Computed values

When Li4CuBeSi2 in #187 is calculated with r2SCAN, the ω_log (r2SCAN) is 22.0 meV and the λ⟨ω²⟩ (r2SCAN) is 357 meV².
We ran r2SCAN on YNb7Zn2 in #123 and found that its ω_log (r2SCAN) is 10.6 meV, its London magnetic penetration depth of the defect-free crystal is 66 nm, its ξ_clean (r²SCAN) is 9 nm, its relative spread of the superconducting gap Δ_k across the Fermi surface in r2SCAN is 29 % and its λ⟨ω²⟩ (r2SCAN) is 358 meV².
When ScMo2B4 in #71 is calculated with r2SCAN, the ω_log (r2SCAN) is 29.4 meV, the defect-free London length λ_L with the r2SCAN functional is 52 nm, the ξ_clean (r²SCAN) is 901 nm, the relative spread of the superconducting gap Δ_k across the Fermi surface in r2SCAN is 102 % and the λ⟨ω²⟩ (r2SCAN) is 683 meV².
When Cu2TlGa5 in P4/nmm is calculated with r2SCAN, the ω_log (r2SCAN) is 8.2 meV, the defect-free London length λ_L with the r2SCAN functional is 40 nm, the ξ_clean (r²SCAN) is 303 nm, the relative spread of the superconducting gap Δ_k across the Fermi surface in r2SCAN is 47 % and the λ⟨ω²⟩ (r2SCAN) is 109 meV².
We ran r2SCAN on RaAgO2 in #123 and found that its ω_log (r2SCAN) is 29.7 meV, its defect-free London length λ_L with the r2SCAN functional is 56 nm, its ξ_clean (r²SCAN) is 3342 nm and its λ⟨ω²⟩ (r2SCAN) is 422 meV².
We ran r2SCAN on Hf3Zr3RhIn2 in #189 and found that its ω_log (r2SCAN) is 9.6 meV, its defect-free London length λ_L with the r2SCAN functional is 80 nm, its ξ_clean is 37 nm, its relative spread of the superconducting gap Δ_k across the Fermi surface in r2SCAN is 79 % and its λ⟨ω²⟩ (r2SCAN) is 134 meV².
We ran r2SCAN on Tc6RuRh in #187 and found that its ω_log (r2SCAN) is 19.4 meV, its defect-free London length λ_L with the r2SCAN functional is 41 nm, its ξ_clean (r²SCAN) is 53 nm, its relative spread of the superconducting gap Δ_k across the Fermi surface in r2SCAN is 70 % and its λ⟨ω²⟩ (r2SCAN) is 335 meV².
When SrPtBi in Pnma is calculated with r2SCAN, the ω_log (r2SCAN) is 8.0 meV, the defect-free London length λ_L with the r2SCAN functional is 78 nm, the ξ_clean (r²SCAN) is 1122 nm and the product λ⟨ω²⟩ of EPC constant and mean square phonon frequency is 40 meV².